First-principles data

* B20 PtAl: r2SCAN+SOC density of states within about 0.4 eV of the Fermi level 0.214 states/eV per atom
* Hf2CSb in R-3m: MS1 density of states within about 0.4 eV of the Fermi level 0.552 states/eV per atom
* MnAu5Cu2 in Pbam, neutral Cu_{Au} (site 3 of 3), 32-atom simulation cell: PBEsol density of states within about 0.4 eV of the Fermi level 0.365 states/eV per atom, spin polarisation near the Fermi level -22.45 %, net spin moment of the cell 16.46 μB, largest spin moment on one atom 3.924 μB
* Zr6BiSb in Pm-3, As_{Bi}, 1-in-4 replacement: HISS density of states within about 0.4 eV of the Fermi level 0.950 states/eV per atom
* Co5B2Si in Fmmm, Ir_{Co} (3-fold site), 1-in-20 replacement: r²SCAN density of states within about 0.4 eV of the Fermi level 0.482 states/eV per atom, spin polarisation near the Fermi level -25.96 %, net spin moment of the cell 21.31 μB, largest spin moment on one atom 1.311 μB
* CrNi14Ga in P4/mmm, neutral Ga-on-Ni antisite (site 2 of 5), 32-atom cell: r2SCAN+rVV10 density of states within about 0.4 eV of the Fermi level 1.028 states/eV per atom, spin polarisation near the Fermi level -38.66 %, net spin moment of the cell 19.26 μB, largest spin moment on one atom 2.556 μB
* TaCoCuAl in P4mm, Ir_{Co}, 1-in-8 replacement: PBEsol density of states within about 0.4 eV of the Fermi level 0.628 states/eV per atom
* In7As5Sb2 in C2/m, S substituting for Sb, 1 in 4: rev-vdW-DF2 density of states within about 0.4 eV of the Fermi level 0.457 states/eV per atom